ordered Cd₀.₅Zn₀.₅Te (P3m1), biaxially strained by +2% in the (0001) plane / PET-MAD-S 1.6 (machine-learned potential) / volume 32.6 Å³/atom
Bi1 Br1 Zn2 (R3m) / PBE+D3(BJ) / volume 30.4 Å³/atom